Relaxed structures from a DFT study of an O vacancy near the interface of nitrided SiO2 on the polar faces of 4H-SiC

They can include metastable forms and reference structures, such as a clean host or a free molecule. Learned potentials proposed many of the starting structures, and made any amorphous part.

A reaction's end (C83H5N13O62Si122), relaxed in r2SCAN:
285
Lattice="11.0972 0 0 -0.4268 11.089 0 -0.4669 -0.38 26.8402" pbc="T T T"
C 7.986 0.698 0.545
C 2.025 2.057 0.713
C 3.283 7.286 0.693
C 0.205 7.945 0.683
C 10.126 2.938 0.798
C 6.336 6.514 0.758
N 5.004 1.376 0.925
C 1.213 5.056 0.865
N 8.373 8.784 0.889
N 5.404 9.565 0.868
N 2.448 10.249 0.943
N 10.542 10.969 0.899
N 7.093 3.607 0.973
N 4.191 4.283 0.974
N 9.247 5.822 1.008
Si 9.728 1.133 1.31
Si 5.024 7.852 1.281
Si 1.992 8.549 1.331
Si 10.044 9.287 1.296
Si 7.102 10.005 1.256
Si 1.575 0.323 1.362
Si 6.68 1.901 1.351
Si 3.756 2.587 1.363
Si 0.762 3.33 1.425
Si 8.774 4.134 1.433
Si 5.84 4.775 1.438
Si 2.942 5.513 1.427
Si 8.046 7.074 1.405
Si 4.138 10.757 1.363
Si -0.16 6.248 1.466
C 9.683 1.132 3.215
C 6.709 1.855 3.244
C 4.992 7.772 3.199
C 1.991 8.496 3.23
C 10.125 9.238 3.211
C 7.128 10.027 3.187
C 1.577 0.377 3.252
C 3.712 2.59 3.26
C 0.745 3.333 3.293
C 8.83 4.087 3.3
C 5.855 4.827 3.304
C 2.881 5.563 3.296
C -0.12 6.287 3.317
C 7.978 7.056 3.28
C 4.141 10.732 3.251
Si 8.837 10.486 3.847
Si 6.276 0.139 3.88
Si 3.287 0.869 3.893
Si 0.299 1.604 3.886
Si 8.406 2.352 3.891
Si 5.426 3.088 3.901
Si 2.453 3.828 3.914
Si 10.546 4.56 3.923
Si 7.556 5.327 3.923
Si 4.582 6.062 3.906
Si 1.59 6.785 3.909
Si 9.689 7.537 3.906
Si 6.698 8.296 3.861
Si 3.709 9.005 3.865
Si 0.721 9.737 3.874
C 6.276 0.137 5.783
C 3.291 0.873 5.789
C 0.3 1.607 5.779
C 8.412 2.35 5.785
C 5.433 3.093 5.791
C 2.448 3.834 5.799
C 10.549 4.568 5.803
C 7.558 5.324 5.805
C 4.58 6.063 5.795
C 1.588 6.79 5.8
C 9.688 7.537 5.794
C 6.695 8.282 5.771
C 3.711 9.004 5.774
C 0.727 9.736 5.774
C 8.836 10.479 5.755
Si 1.582 0.371 6.399
Si 9.69 1.109 6.394
Si 6.707 1.859 6.417
Si 3.728 2.6 6.413
Si 0.737 3.335 6.409
Si 8.834 4.083 6.408
Si 5.852 4.824 6.423
Si 2.877 5.563 6.417
Si -0.127 6.304 6.411
Si 7.979 7.05 6.418
Si 4.995 7.784 6.418
Si 2.008 8.513 6.422
Si 10.117 9.258 6.411
Si 7.129 9.998 6.407
Si 4.142 10.729 6.413
C 1.586 0.368 8.282
C 9.691 1.105 8.275
C 6.707 1.863 8.309
C 3.735 2.606 8.295
C 0.739 3.338 8.29
C 8.829 4.089 8.282
C 5.85 4.823 8.313
C 2.88 5.563 8.299
C -0.131 6.31 8.289
C 7.982 7.047 8.313
C 4.995 7.779 8.313
C 2.007 8.514 8.322
C 10.12 9.262 8.307
C 7.128 9.995 8.304
C 4.141 10.729 8.313
Si -0.115 -0.104 8.937
Si 7.988 0.63 8.936
Si 4.999 1.368 8.943
Si 2.037 2.082 8.892
Si 10.097 2.839 8.868
Si 7.131 3.594 8.938
Si 1.165 5.096 8.893
Si 9.268 5.807 8.934
Si 6.275 6.548 8.949
Si 8.414 8.773 8.944
Si 5.421 9.497 8.949
Si 4.149 4.33 8.955
Si 3.29 7.282 8.959
Si 0.293 8.024 8.952
Si 2.431 10.238 8.956
C 10.093 2.837 10.718
C -0.106 -0.095 10.845
C 7.991 0.635 10.837
C 4.995 1.37 10.842
C 2.049 2.074 10.755
C 7.139 3.599 10.834
C 1.167 5.109 10.757
C 9.271 5.803 10.836
C 6.279 6.549 10.848
C 8.417 8.78 10.841
C 4.155 4.334 10.869
C 3.282 7.276 10.867
C 0.281 8.021 10.86
C 5.415 9.488 10.852
C 2.425 10.235 10.869
Si 0.736 3.338 11.161
Si 9.713 1.146 11.441
Si 6.702 1.875 11.448
Si 8.868 4.063 11.433
Si 1.593 0.401 11.508
Si 3.709 2.607 11.473
Si 5.877 4.829 11.498
Si 2.848 5.547 11.496
Si -0.122 6.281 11.489
Si 7.993 7.049 11.453
Si 4.988 7.755 11.501
Si 1.984 8.501 11.491
Si 10.121 9.282 11.485
Si 7.121 10 11.462
Si 4.141 10.729 11.47
C 0.742 3.331 12.889
C 9.729 1.173 13.345
C 6.688 1.886 13.322
C 8.91 4.043 13.343
C 8.005 7.063 13.322
C 3.694 2.622 13.388
C 5.929 4.842 13.427
C 2.828 5.514 13.433
C -0.131 6.258 13.438
C 4.971 7.728 13.423
C 1.965 8.495 13.372
C 10.117 9.316 13.396
C 7.112 10.01 13.35
C 4.137 10.716 13.364
C 1.596 0.429 13.504
Si 0.359 1.846 13.912
Si 8.411 2.36 13.924
Si 2.218 3.753 13.902
Si -0.377 4.397 13.889
Si 3.68 8.983 13.938
Si 8.809 10.552 13.947
Si 6.257 0.159 13.954
Si 3.338 0.896 14.021
Si 5.431 3.137 14.006
Si 7.714 5.337 13.963
Si 9.68 7.589 13.987
Si 6.702 8.264 13.989
Si 4.556 5.97 14.066
Si 1.56 6.744 14.085
Si 0.722 9.755 14.083
C 0.722 3.333 15.214
O 8.183 5.403 15.546
H 6.715 8.26 15.47
O 3.646 0.978 15.648
O 8.398 2.196 15.583
O 3.476 8.929 15.557
O 8.559 10.742 15.585
N 6.305 0.41 15.702
O 4.531 5.681 15.705
N 9.547 7.77 15.693
N 5.391 3.109 15.767
N 0.746 9.466 15.831
N 1.583 6.809 15.854
Si 7.923 0.74 16.203
Si 5.065 1.472 16.308
H 0.723 3.315 16.306
Si 2.117 8.432 16.305
Si 9.205 6.239 16.53
Si 5.025 4.511 16.741
Si -0.622 8.816 16.704
H 8.764 3.426 17.011
Si 0.456 6.272 17.126
O 9.032 4.054 17.704
O 6.166 5.206 17.661
O 0.061 7.76 17.75
O 7.94 0.886 17.78
O 8.309 6.784 17.755
O 2.623 8.415 17.817
O 9.741 9.736 17.822
O 4.929 1.522 17.926
O 3.949 3.945 17.859
H 9.77 3.639 18.163
Si 6.943 6.359 18.487
O 1.02 5.627 18.562
O 6.022 7.693 18.654
O 0.309 0.662 18.83
Si 4.022 2.596 18.77
O 2.542 1.983 18.975
Si 10.023 10.488 19.22
Si 7.635 0.398 19.288
O 6.056 10.343 19.322
Si 2.494 8.833 19.352
O 2.095 10.404 19.382
Si 1.753 0.728 19.575
Si 5.572 8.826 19.719
O 9.03 -0.195 19.811
O 7.423 5.814 19.927
Si 0.653 6.373 20.001
O 3.981 8.757 19.976
O 7.408 1.749 20.142
O 10.112 6.249 20.131
O 1.459 7.804 20.078
O 4.642 2.816 20.234
O -0.363 9.805 20.548
Si 8.784 5.529 20.75
O 8.935 3.898 20.869
O 6.256 8.438 21.126
O 1.435 0.854 21.174
Si 7.925 2.715 21.349
O 1.165 5.64 21.367
Si 5.139 2.619 21.756
Si 0.217 10.664 21.824
O 6.558 3.386 21.925
O 5.442 1.072 22.156
O 8.547 6.128 22.223
O 7.594 10.421 22.161
O 8.662 1.832 22.495
Si 6.605 9.196 22.493
O 10.529 0.035 22.763
O 3.991 3.117 22.762
O 1.263 9.892 22.793
Si 8.975 0.322 22.998
Si 1.278 5.772 22.972
O 5.298 9.796 23.223
O 2.331 6.911 23.433
Si 5.278 0.224 23.525
O 1.824 4.363 23.521
Si 7.713 6.604 23.497
O 7.323 8.158 23.459
O 6.38 5.699 23.67
O -0.11 6.116 23.721
O 3.718 0.216 23.867
Si 3.174 3.662 24.033
Si 2.032 10.35 24.153
O 8.632 0.008 24.568
O 4.573 7.316 24.689
O 6.142 0.843 24.772
O 4.178 4.684 24.785
Si 5.28 5.861 24.831
O 8.626 6.526 24.81
Si 2.974 7.513 24.781
O 2.557 9.049 24.929
O 1.501 0.128 25.118
O 2.636 2.534 25.063
Si 10.119 6.045 25.087
O -0.062 2.151 25.206
O 8.262 2.361 25.347
Si 7.602 0.855 25.508
O 9.977 4.463 25.459
Si 1.417 1.648 25.676
Si 9.727 2.906 25.818
O 2.517 6.695 26.117
O -0.294 7.14 26.112
O 6.119 5.863 26.207
H 0.79 4.683 26.615

A reaction's end (C83H5N13O62Si122), relaxed in r2SCAN:
285
Lattice="11.0972 0 0 -0.4268 11.089 0 -0.4669 -0.38 26.8402" pbc="T T T"
C 7.995 0.715 0.549
C 2.039 2.068 0.725
C 3.298 7.295 0.705
C 0.214 7.955 0.696
C 10.144 2.948 0.805
C 6.356 6.516 0.751
N 5.014 1.379 0.932
C 1.227 5.063 0.87
N 8.385 8.79 0.89
N 5.416 9.57 0.869
N 2.459 10.252 0.946
N 10.553 10.975 0.902
N 7.105 3.608 0.977
N 4.204 4.287 0.976
N 9.26 5.826 1.011
Si 9.74 1.141 1.311
Si 5.041 7.855 1.281
Si 2.003 8.554 1.34
Si 10.055 9.293 1.304
Si 7.114 10.012 1.254
Si 1.587 0.328 1.363
Si 6.689 1.905 1.36
Si 3.769 2.591 1.37
Si 0.776 3.338 1.435
Si 8.787 4.138 1.437
Si 5.853 4.779 1.436
Si 2.956 5.518 1.431
Si 8.06 7.078 1.407
Si 4.149 10.759 1.366
Si -0.149 6.253 1.47
C 9.694 1.133 3.217
C 6.719 1.855 3.249
C 5.005 7.771 3.199
C 2.001 8.496 3.236
C 10.134 9.239 3.217
C 7.139 10.028 3.187
C 1.587 0.377 3.253
C 3.723 2.59 3.265
C 0.756 3.333 3.3
C 8.841 4.086 3.304
C 5.866 4.827 3.304
C 2.892 5.562 3.299
C -0.11 6.285 3.321
C 7.99 7.055 3.282
C 4.152 10.73 3.253
Si 8.847 10.485 3.85
Si 6.286 0.137 3.881
Si 3.296 0.866 3.894
Si 0.31 1.602 3.889
Si 8.417 2.35 3.894
Si 5.436 3.087 3.902
Si 2.463 3.826 3.918
Si 10.557 4.559 3.927
Si 7.566 5.326 3.925
Si 4.594 6.06 3.907
Si 1.6 6.784 3.911
Si 9.7 7.536 3.909
Si 6.71 8.295 3.862
Si 3.72 9.002 3.866
Si 0.731 9.736 3.878
C 6.285 0.129 5.783
C 3.298 0.864 5.789
C 0.309 1.599 5.781
C 8.422 2.343 5.787
C 5.441 3.085 5.791
C 2.456 3.826 5.8
C 10.558 4.562 5.807
C 7.567 5.316 5.806
C 4.589 6.055 5.794
C 1.596 6.782 5.801
C 9.698 7.529 5.796
C 6.705 8.274 5.772
C 3.72 8.995 5.774
C 0.736 9.728 5.777
C 8.846 10.472 5.758
Si 1.589 0.361 6.401
Si 9.699 1.101 6.398
Si 6.716 1.851 6.415
Si 3.735 2.59 6.41
Si 0.744 3.326 6.412
Si 8.843 4.076 6.41
Si 5.861 4.815 6.421
Si 2.884 5.555 6.415
Si -0.119 6.296 6.414
Si 7.989 7.041 6.42
Si 5.003 7.775 6.417
Si 2.016 8.504 6.423
Si 10.127 9.249 6.414
Si 7.138 9.989 6.407
Si 4.15 10.719 6.411
C 1.59 0.35 8.283
C 9.699 1.09 8.28
C 6.715 1.85 8.304
C 3.738 2.587 8.287
C 0.743 3.322 8.294
C 8.837 4.077 8.283
C 5.856 4.808 8.309
C 2.885 5.55 8.293
C -0.123 6.296 8.293
C 7.991 7.031 8.316
C 5.001 7.764 8.309
C 2.014 8.497 8.323
C 10.129 9.245 8.31
C 7.136 9.981 8.302
C 4.148 10.713 8.309
Si -0.11 -0.124 8.943
Si 7.994 0.615 8.934
Si 5.006 1.353 8.934
Si 2.041 2.062 8.89
Si 10.099 2.823 8.874
Si 7.14 3.579 8.934
Si 4.149 4.311 8.94
Si 1.172 5.081 8.893
Si 9.279 5.791 8.939
Si 6.28 6.534 8.943
Si 8.422 8.759 8.943
Si 5.429 9.481 8.945
Si 3.297 7.265 8.956
Si 0.301 8.008 8.96
Si 2.439 10.221 8.953
C 10.088 2.816 10.727
C 7.993 0.616 10.831
C 5.002 1.352 10.828
C 2.047 2.044 10.754
C 7.146 3.582 10.829
C 4.148 4.305 10.841
C 1.174 5.085 10.756
C 9.287 5.784 10.846
C 6.283 6.527 10.838
C 8.423 8.762 10.838
C 5.423 9.467 10.845
C -0.107 -0.125 10.855
C 3.289 7.249 10.864
C 0.292 7.999 10.877
C 2.433 10.21 10.863
Si 0.737 3.314 11.156
Si 9.71 1.119 11.446
Si 6.707 1.858 11.442
Si 8.869 4.05 11.449
Si 8 7.031 11.438
Si 1.595 0.364 11.507
Si 3.709 2.579 11.457
Si 5.859 4.799 11.461
Si 2.855 5.516 11.488
Si -0.1 6.255 11.508
Si 4.994 7.734 11.495
Si 2.002 8.478 11.496
Si 10.122 9.25 11.504
Si 7.127 9.984 11.458
Si 4.15 10.713 11.454
C 0.734 3.298 12.882
C 9.723 1.139 13.348
C 6.691 1.869 13.314
C 8.005 7.035 13.296
C 7.116 9.994 13.345
C 4.148 10.705 13.336
C 3.69 2.582 13.366
C 8.894 4.042 13.387
C 5.883 4.801 13.356
C 2.84 5.466 13.422
C 4.976 7.706 13.422
C 1.997 8.468 13.38
C 10.107 9.256 13.434
C 1.592 0.369 13.499
C -0.087 6.224 13.482
Si 6.258 0.146 13.944
Si 0.36 1.789 13.889
Si 8.409 2.339 13.937
Si 2.218 3.698 13.891
Si -0.368 4.352 13.911
Si 7.608 5.318 13.897
Si 3.709 8.99 13.934
Si 3.332 0.86 13.997
Si 5.421 3.107 13.991
Si 9.682 7.504 14
Si 6.708 8.249 13.968
Si 8.806 10.52 13.976
Si 4.56 5.939 14.051
Si 1.637 6.722 14.106
Si 0.72 9.688 14.097
C 0.732 3.196 15.194
H 6.727 8.268 15.444
O 7.661 5.506 15.514
O 3.62 0.956 15.621
O 8.392 2.18 15.586
O 3.549 9.066 15.565
O 8.539 10.715 15.612
N 6.285 0.399 15.689
O 4.585 5.662 15.691
N 9.515 7.59 15.726
N 5.376 3.088 15.759
N 0.746 9.315 15.837
N 1.897 6.829 15.861
Si 7.903 0.736 16.202
Si 5.033 1.449 16.294
H 0.74 3.118 16.278
Si 2.236 8.474 16.303
Si 8.586 6.375 16.532
Si 5.001 4.48 16.743
H 0.471 4.898 16.666
Si -0.536 8.539 16.74
H 9.165 4.308 17.084
Si 1.042 6.092 17.215
O 9.356 5.205 17.377
O 7.686 7.217 17.558
O 0.074 7.343 17.656
O 7.866 0.87 17.778
O 3.856 3.912 17.793
O 6.045 5.16 17.804
O 4.823 1.496 17.904
O 2.612 8.453 17.86
O 9.96 9.475 17.912
Si 6.661 6.463 18.556
Si 3.887 2.57 18.718
O 1.494 5.704 18.762
O 0.067 0.683 18.881
O 2.368 2.03 18.871
O 5.561 7.596 18.9
Si 9.956 10.378 19.242
O 1.878 10.484 19.226
Si 7.553 0.298 19.25
O 5.882 10.341 19.282
Si 2.357 8.952 19.369
Si 1.564 0.803 19.515
O 8.432 10.558 19.654
O 7.518 5.982 19.831
Si 5.34 8.9 19.837
Si 0.753 6.413 20.048
O 7.443 1.636 20.146
O 10.222 6.175 20.096
O 1.311 7.954 20.096
O 4.492 2.724 20.205
O 3.764 8.991 20.152
O -0.456 9.859 20.648
O 8.857 3.898 20.723
Si 8.832 5.537 20.661
O 1.387 0.916 21.135
O 6.108 8.563 21.204
Si 7.881 2.72 21.274
O 1.26 5.733 21.43
Si 5.076 2.604 21.706
O 6.487 3.406 21.766
Si 0.183 10.756 21.857
O 7.635 10.483 22.137
O 5.449 1.088 22.173
O 8.585 6.082 22.164
O 8.607 1.922 22.495
Si 6.642 9.276 22.531
O 10.528 0.187 22.811
O 3.975 3.131 22.751
O 1.247 9.982 22.807
Si 8.957 0.418 23.001
Si 1.329 5.827 23.026
Si 7.763 6.613 23.43
O 7.431 8.181 23.367
O 5.417 9.882 23.391
O 2.394 6.955 23.467
Si 5.3 0.296 23.58
O 1.844 4.409 23.579
O 6.402 5.754 23.635
O -0.071 6.174 23.743
O 3.733 0.25 23.874
Si 3.2 3.688 24.046
Si 2.044 10.392 24.164
O 8.579 0.066 24.555
O 4.623 7.354 24.739
O 6.117 0.988 24.819
O 4.228 4.708 24.768
Si 5.327 5.89 24.825
O 8.646 6.528 24.764
Si 3.023 7.56 24.813
O 2.587 9.092 24.931
O 1.522 0.157 25.144
O 2.668 2.56 25.081
Si 10.137 6.075 25.089
O -0.035 2.186 25.216
O 8.285 2.413 25.361
Si 7.591 0.924 25.527
O 10.01 4.495 25.469
Si 1.441 1.68 25.691
Si 9.755 2.939 25.83
O 2.533 6.729 26.127
O -0.297 7.17 26.124
O 6.163 5.86 26.203
H 0.804 4.688 26.619

A reaction's end (C83H5N13O62Si122), relaxed in HSE06:
285
Lattice="11.0972 0 0 -0.4268 11.089 0 -0.4669 -0.38 26.8402" pbc="T T T"
C 7.989 0.696 0.56
C 2.03 2.058 0.729
C 3.284 7.289 0.703
C 0.202 7.941 0.69
C 10.128 2.936 0.82
C 6.332 6.516 0.767
N 5.006 1.375 0.949
C 1.212 5.056 0.885
N 8.372 8.784 0.912
N 5.404 9.564 0.894
N 10.544 10.967 0.92
N 7.094 3.606 0.995
N 4.193 4.282 0.997
N 9.245 5.821 1.031
N 2.45 10.247 0.964
Si 9.729 1.131 1.328
Si 5.023 7.853 1.305
Si 1.99 8.547 1.347
Si 10.045 9.284 1.314
Si 7.102 10.005 1.277
Si 1.577 0.322 1.378
Si 6.682 1.9 1.37
Si 3.76 2.587 1.384
Si 0.764 3.329 1.443
Si 2.944 5.515 1.444
Si 8.043 7.074 1.422
Si 4.138 10.756 1.386
Si 8.774 4.133 1.454
Si 5.841 4.776 1.457
Si -0.163 6.247 1.484
C 9.683 1.131 3.23
C 4.991 7.772 3.216
C 1.99 8.495 3.243
C 10.125 9.236 3.224
C 7.128 10.028 3.202
C 1.578 0.378 3.266
C 6.71 1.854 3.259
C 3.712 2.59 3.277
C 0.746 3.332 3.308
C 8.83 4.086 3.318
C 5.855 4.827 3.32
C 2.881 5.563 3.31
C -0.121 6.287 3.334
C 7.976 7.055 3.295
C 4.141 10.732 3.269
Si 6.276 0.139 3.893
Si 3.286 0.869 3.907
Si 0.299 1.603 3.898
Si 8.407 2.35 3.904
Si 5.427 3.088 3.912
Si 2.454 3.828 3.926
Si 10.547 4.559 3.935
Si 7.556 5.327 3.936
Si 4.582 6.062 3.92
Si 1.59 6.786 3.921
Si 9.688 7.537 3.917
Si 6.697 8.297 3.874
Si 3.708 9.004 3.878
Si 0.721 9.737 3.885
Si 8.837 10.485 3.858
C 6.276 0.137 5.792
C 3.29 0.873 5.798
C 0.3 1.606 5.787
C 8.412 2.349 5.794
C 5.433 3.093 5.799
C 2.448 3.834 5.807
C 10.549 4.568 5.812
C 7.557 5.324 5.814
C 4.58 6.063 5.804
C 1.588 6.79 5.808
C 9.687 7.537 5.802
C 6.694 8.283 5.78
C 3.71 9.003 5.784
C 0.726 9.736 5.781
C 8.836 10.479 5.763
Si 1.581 0.37 6.404
Si 9.689 1.108 6.399
Si 6.707 1.859 6.423
Si 3.728 2.601 6.418
Si 0.737 3.334 6.414
Si 8.833 4.083 6.412
Si 5.852 4.824 6.428
Si 2.877 5.563 6.422
Si -0.129 6.304 6.415
Si 7.978 7.05 6.424
Si 4.994 7.784 6.425
Si 2.007 8.513 6.428
Si 10.117 9.258 6.416
Si 7.129 9.998 6.413
Si 4.141 10.729 6.419
C 1.585 0.366 8.283
C 9.69 1.104 8.277
C 6.706 1.863 8.312
C 3.735 2.606 8.297
C 0.738 3.338 8.293
C 8.827 4.09 8.283
C 5.849 4.824 8.316
C 2.88 5.563 8.3
C -0.133 6.31 8.29
C 7.981 7.047 8.316
C 4.993 7.779 8.315
C 2.006 8.513 8.325
C 10.119 9.262 8.309
C 7.127 9.995 8.306
C 4.14 10.729 8.315
Si -0.116 -0.104 8.937
Si 7.987 0.63 8.936
Si 4.998 1.368 8.943
Si 2.037 2.081 8.889
Si 10.095 2.838 8.864
Si 7.13 3.594 8.938
Si 1.164 5.098 8.891
Si 9.267 5.807 8.933
Si 6.273 6.548 8.95
Si 8.412 8.773 8.943
Si 5.42 9.497 8.949
Si 4.147 4.33 8.956
Si 3.288 7.282 8.959
Si 0.291 8.024 8.951
Si 2.43 10.238 8.956
C 2.049 2.072 10.749
C 10.089 2.836 10.711
C -0.107 -0.095 10.841
C 7.989 0.636 10.832
C 4.993 1.37 10.838
C 7.138 3.599 10.83
C 1.166 5.111 10.75
C 9.27 5.803 10.832
C 6.278 6.549 10.845
C 8.415 8.781 10.836
C 5.413 9.487 10.848
C 4.154 4.335 10.866
C 3.28 7.275 10.863
C 0.278 8.021 10.856
C 2.422 10.234 10.865
Si 0.735 3.338 11.142
Si 9.711 1.146 11.433
Si 6.701 1.876 11.44
Si 8.867 4.063 11.425
Si 7.992 7.05 11.444
Si 1.591 0.401 11.503
Si 3.707 2.607 11.466
Si 5.876 4.829 11.493
Si 2.846 5.547 11.491
Si -0.123 6.281 11.483
Si 4.986 7.755 11.495
Si 1.982 8.5 11.483
Si 10.118 9.282 11.478
Si 7.119 10.001 11.454
Si 4.139 10.729 11.462
C 0.74 3.332 12.868
C 9.729 1.173 13.334
C 6.685 1.887 13.312
C 8.911 4.041 13.331
C 8.004 7.065 13.31
C 7.108 10.011 13.338
C 3.691 2.624 13.377
C 5.93 4.842 13.419
C 2.824 5.513 13.424
C -0.133 6.257 13.429
C 4.968 7.726 13.414
C 1.961 8.493 13.361
C 10.113 9.317 13.385
C 4.133 10.716 13.352
C 1.593 0.43 13.491
Si 6.253 0.162 13.939
Si 0.358 1.848 13.89
Si 8.409 2.359 13.911
Si 2.213 3.752 13.882
Si -0.377 4.395 13.87
Si 7.718 5.338 13.948
Si 3.676 8.982 13.925
Si 8.804 10.553 13.934
Si 3.337 0.897 14.005
Si 5.428 3.138 13.995
Si 9.679 7.588 13.977
Si 6.7 8.264 13.973
Si 4.554 5.967 14.057
Si 1.557 6.743 14.075
Si 0.719 9.754 14.066
C 0.721 3.332 15.183
O 8.198 5.407 15.524
H 6.716 8.262 15.453
O 3.468 8.926 15.54
O 3.644 0.981 15.628
O 8.394 2.193 15.568
O 8.548 10.743 15.569
N 6.299 0.416 15.683
O 4.527 5.671 15.692
N 9.549 7.769 15.682
N 5.385 3.11 15.755
N 1.579 6.81 15.842
N 0.741 9.466 15.809
Si 7.914 0.74 16.184
Si 5.059 1.475 16.29
H 0.722 3.31 16.273
Si 2.107 8.436 16.285
Si 9.212 6.236 16.514
Si 5.025 4.509 16.732
Si -0.619 8.816 16.687
H 8.81 3.412 16.97
Si 0.453 6.28 17.113
O 9.082 4.055 17.642
O 6.165 5.211 17.647
O 8.312 6.771 17.739
O 0.065 7.765 17.732
O 7.927 0.883 17.761
O 2.61 8.441 17.796
O 9.762 9.741 17.809
O 4.921 1.521 17.905
O 3.961 3.942 17.859
H 9.808 3.653 18.124
Si 6.949 6.355 18.477
O 1.007 5.631 18.551
O 6.037 7.69 18.654
O 0.313 0.665 18.821
Si 4.022 2.588 18.76
O 2.542 1.98 18.96
Si 10.029 10.492 19.207
Si 7.635 0.39 19.267
Si 2.49 8.836 19.335
O 6.058 10.337 19.304
O 2.095 10.406 19.393
Si 1.753 0.73 19.569
Si 5.571 8.825 19.707
O 9.028 -0.204 19.781
O 7.433 5.807 19.913
O 3.98 8.749 19.944
Si 0.65 6.375 19.993
O 7.411 1.734 20.129
O 10.113 6.239 20.135
O 1.456 7.805 20.055
O 4.633 2.786 20.231
O -0.364 9.827 20.547
Si 8.784 5.515 20.745
O 8.929 3.885 20.853
O 6.237 8.454 21.124
O 1.432 0.872 21.164
Si 7.919 2.705 21.333
O 1.163 5.662 21.369
Si 5.136 2.609 21.751
Si 0.216 10.688 21.82
O 6.553 3.38 21.899
O 5.447 1.073 22.175
O 8.541 6.099 22.221
O 7.62 10.407 22.157
O 8.645 1.828 22.488
Si 6.617 9.197 22.488
O 10.531 0.06 22.76
O 3.998 3.116 22.761
O 1.262 9.925 22.795
Si 8.975 0.326 22.996
Si 1.277 5.771 22.974
O 5.329 9.806 23.241
O 7.333 8.144 23.435
Si 5.292 0.225 23.543
O 1.835 4.36 23.497
Si 7.719 6.592 23.495
O 2.32 6.908 23.451
O 6.387 5.696 23.692
O -0.103 6.096 23.742
O 3.734 0.203 23.884
Si 3.178 3.663 24.027
Si 2.033 10.359 24.159
O 8.628 0.014 24.564
O 4.566 7.316 24.678
O 6.148 0.846 24.791
O 4.176 4.688 24.779
Si 5.275 5.866 24.838
O 8.636 6.529 24.804
Si 2.97 7.516 24.79
O 2.539 9.047 24.925
O 1.513 0.142 25.127
O 2.635 2.547 25.065
Si 10.121 6.042 25.103
O -0.054 2.163 25.232
O 8.275 2.356 25.368
Si 7.609 0.854 25.52
O 9.972 4.467 25.489
Si 1.425 1.658 25.69
Si 9.733 2.908 25.843
O 2.536 6.713 26.14
O -0.302 7.133 26.137
O 6.088 5.878 26.226
H 0.785 4.683 26.636
